Within revPBE+D3(BJ), akimotoite (MgSiO3) (remark: doubtful: the cell isn't fully relaxed) is found to have a conduction-band effective mass of 0.40 m_0.

A two-dimensional crystal of Bi4Sb2Te9 was studied in DFT-r2SCAN, where its conduction-band effective mass equals 0.11 m_0.

Within revPBE, Al3GaSb2As2 in Cmm2 (remark: doubtful) is found to have a conduction-band effective mass of 0.12 m_0.

YAl3P2N2 in Cm was studied in DFT-PBE, where its conduction-band effective mass equals 0.35 m_0.

A sheet of As2Te3 in C2/m (1 layer) was studied in PBEsol+D3, where its conduction-band effective mass equals 0.10 m_0.

Within DFT-PBEsol, BaCaMoWO8 in I-4 is found to have a conduction-band effective mass of 2.32 m_0.

Within DFT-PBE, Cs2Se3 in Cmc21 is found to have a conduction-band effective mass of 0.55 m_0.

Within DFT (LDA), Y2Sc4InGaN8 in Fmm2 is found to have a conduction-band effective mass of 0.26 m_0.

MoSeTe in Cm was studied in rev-vdW-DF2 (remark: doubtful), where its conduction-band effective mass equals 0.58 m_0.

A two-dimensional crystal of AsPTe3 in C2/m (2 layers thick) was studied in r2SCAN+D3(BJ), where its conduction-band effective mass equals 0.09 m_0.

Within PBEsol+D3, K2BiSbO6 in R3 is found to have a conduction-band effective mass of 0.53 m_0.

Within DFT-PBEsol, BeF2 in P6222 is found to have a conduction-band effective mass of 0.67 m_0.

Within optB88-vdW, a two-dimensional crystal of Mo2S3Se in P21/m (3 layers thick) (remark: doubtful) is found to have a conduction-band effective mass of 0.63 m_0.

Within DFT-PBE, Ag6NbVO8 in C2 is found to have a conduction-band effective mass of 1.54 m_0.

As measured, Si3N4 (amorphous) has an electron mass of 0.5 m_e (film, approximate value). willemite-II Si3N4 in I-43d was studied in DFT-PBEsol, where its conduction-band effective mass equals 0.60 m_0.

SnSSe in P3m1 was studied in DFT (LDA), where its conduction-band effective mass equals 0.28 m_0.